Computed values

At the DFT-PBEsol level, CuNa3I4 (R-3m, no. 166) (remark: doubtful: it includes the strain energy of another functional's geometry) shows a formation energy of -1.04 eV per atom.

According to PET-OMat-S (machine-learned potential), BiSnLi (F-43m, no. 216) has a formation energy of -0.10 eV per atom.